Calculated properties

Formula  Symmetry  Case  Functional  Remark  Formation energy [eV]
zirconium titanium nitride ZrTi2N3  P-3m1, No. 164  neutral interstitial H atom (H_i), 24-site supercell, all Δμ = 0 relative to the elemental phases  optB88-vdW  doubtful: it includes the strain energy of another functional's geometry  1.8
ordered W0.5Mo0.5N  P3m1, No. 156  neutral N monovacancy (V_N) (site 3 of 4), 32-site supercell, all Δμ = 0 relative to the elemental phases  MACE-MPA-0 (machine-learned potential)  -  1.5
TiO2-II  -  neutral O monovacancy (V_O), 24-site supercell, μ_O at the O-rich limit  MACE-MPA-0 (machine-learned potential)  -  4.9
NbMoAs2  P-3m1  neutral As-on-Nb antisite (site 1 of 2), 32-atom cell, from the pure elements  PBEsol  -  3.3
wurtzite GaN  P63mc  neutral H interstitial, 36-atom cell, Ga-rich  PBE  doubtful: it includes the strain energy of another functional's geometry  3.4
titanium tantalum niobium carbide TiTaNbC3  Cm, No. 8  neutral Nb monovacancy (V_Nb), biaxially strained by +0.75% in the (10-10) plane, supercell of 24 atoms, pure-element chemical potentials  MACE-MPA-0 (machine-learned potential)  -  5.4
cobalt antimonide CoSb3  Im-3, No. 204  neutral Sb-on-Co antisite (Sb_Co), 32-site supercell, μ_Sb at the Sb-rich limit  PBEsol  doubtful: it includes the strain energy of another functional's geometry  3.0
titanium sulfide TiS2  P-3m1, No. 164  neutral Ti monovacancy (V_Ti), 27-site supercell, μ_S at the S-rich limit  PBE+D3(BJ)  -  3.1
HfSiC2  Cmc21, No. 36  neutral interstitial O atom (O_i), 32-atom supercell, +1.5% in-plane biaxial strain, (10-10)-oriented in the ordered crystal's frame, pure-element reservoirs  SevenNet-l3i5+D3(BJ) (machine-learned potential)  -  -2.4
In5AlN6  P3m1  neutral In vacancy (site 3 of 5), 36-atom cell, from the pure elements  PBEsol  -  6.3
R8 Si  R-3  neutral Si vacancy (site 1 of 2), 32-atom cell, from the pure elements  optB88-vdW  doubtful: it includes the strain energy of another functional's geometry  2.6
ordered WS1.2Se0.8  Cm, No. 8  neutral Se-on-S antisite (Se_S) (site 4 of 6), 30-site supercell, all Δμ = 0 relative to the elemental phases  PBE+D3(BJ)  -  0.6